With r2SCAN molecular dynamics, we obtain for the recoil ejection of Mo from the surface of initially clean Mo(100) surface with S at a coverage of 7.6 × 10¹⁴ cm⁻² (outward normal kick of 8.432 eV, Mo site with 9 Mo-Mo and 4 Mo-S bonds to the surface, 1.25 Å down from the uppermost atom, 0.79 nm² surface cell at 0 K, one trajectory) a greatest force pulling the Mo back of 4.54 eV/Å, a rise of the Mo at the greatest force of 0.84 Å, an angle of its flight from the normal (as the Mo comes clear) of 0 degrees, a kinetic energy of its lateral motion (as the Mo comes clear) of 0.00 eV, a kinetic energy of the slab (as the Mo comes clear) of 1.05 eV and a largest displacement in the slab (as the Mo comes clear) of 0.33 Å.